aqueous-phase [Sr(C2H3O2)(OH)(H2O)6], distorted capped square antiprismatic, singlet, ligand bound by 2 carboxyl O; ligand, in any protonation state: acetate by ωB97M-V/SMD//B3LYP-D4 with no outer waters => Wiberg bond order of the Sr–O(carboxyl) bond 0.06, lowest Wiberg index between strontium and an aqua ligand 0.04, highest Wiberg bond index (WBI) between Sr and a coordinated water molecule 0.05